At the PBEsol level, RP Sr4Hf3O10 ((001) film at -2% biaxial strain, space group P21/c) (remark: not checked against measurements; the Ruddlesden-Popper cell can't hold tilts that may lower it) shows a lowest Γ-point optical phonon frequency (34-atom cell, no LO-TO splitting) of 37 cm-1 and a highest optic-mode wavenumber at the Brillouin-zone centre (cell of 34 atoms, LO–TO splitting omitted) of 833 cm-1. At the PBEsol level, anatase-phase TiO2 in which 3 Sb and 1 Li replace Ti atoms in a cell of 16 formula units (lowest arrangement found, stress-free, space group C2) (remark: not checked against measurements) shows a lowest Γ-point optical phonon frequency (48-atom cell, no LO-TO splitting) of 66 cm-1 and a highest optic-mode wavenumber at the Brillouin-zone centre (cell of 48 atoms, LO–TO splitting omitted) of 868 cm-1. According to PBEsol, SrZrO3 (perovskite, 8 f.u.) with 1 Zn-for-Zr and 2 Ta-for-Zr substitutions (lowest arrangement found, stress-free, space group P-1) (remark: not checked against measurements) has a lowest Γ-point optical phonon frequency (40-atom cell, no LO-TO splitting) of 63 cm-1 and a highest optic-mode wavenumber at the Brillouin-zone centre (cell of 40 atoms, LO–TO splitting omitted) of 809 cm-1. At the PBEsol level, BaTiO3 (perovskite, 8 f.u.) with 1 Bi-for-Ba and 1 Na-for-Ba substitutions (lowest arrangement found, stress-free, space group Cm) (remark: not checked against measurements; functionals give different space groups) shows a lowest Γ-point optical phonon frequency (40-atom cell, no LO-TO splitting) of 53 cm-1 and a highest optic-mode wavenumber at the Brillouin-zone centre (cell of 40 atoms, LO–TO splitting omitted) of 791 cm-1. According to PBEsol, a rutile cell of 16 TiO2 formula units with substitution of 1 Bi for Ti and 1 F for O (lowest arrangement found, stress-free, space group P1) (remark: not checked against measurements; the rutile cell can't hold a distortion that may lower it) has a lowest Γ-point optical phonon frequency (48-atom cell, no LO-TO splitting) of 36 cm-1 and a highest optic-mode wavenumber at the Brillouin-zone centre (cell of 48 atoms, LO–TO splitting omitted) of 804 cm-1.